Crystal & Space group & Case & Functional & Remark & Enthalpy of formation [eV/atom] & experiment \\
\hline
Pd3Ni3Ag2AuGa6 & R3 & - & LDA & doubtful: it includes the strain energy of another functional's geometry & -0.3 & - \\
La2Co4SiGeN2 & Amm2 & spins ferromagnetic & HSE & doubtful: it includes the strain energy of another functional's geometry & -0.6 & - \\
MnNiF6 & R-3 & - & r²SCAN & - & -2.5 & - \\
CuTe5 & Cmmm, #65 & - & LDA & doubtful: it includes the strain energy of another functional's geometry & 0.1 & - \\
zeta′-Au5Sn & - & - & r²SCAN & - & 0.0 & formation enthalpy = -34.8 kJ/mol (ζ′, hcp) \\
Sn2Cr3Te8 & C2/m, #12 & - & WC & doubtful: it includes the strain energy of another functional's geometry & -0.1 & - \\
CeGaO3 & Pm-3m & - & MACE-MPA-0 (machine-learned potential) & - & -2.6 & - \\
Cd2NF & I41/amd, #141 & - & SevenNet-l3i5 (machine-learned potential) & - & -0.5 & - \\
Pt5Cu & Amm2, #38 & - & GGA-PBEsol & - & 0.0 & - \\
Hf2Ti2N & Cmmm & - & PET-OMat-S (machine-learned potential) & - & -0.7 & - \\
PbGe3C2 & P3m1, #156 & - & r²SCAN & - & 0.8 & - \\
FeCoAl & I4mm & - & GGA-PBEsol & - & -0.3 & - \\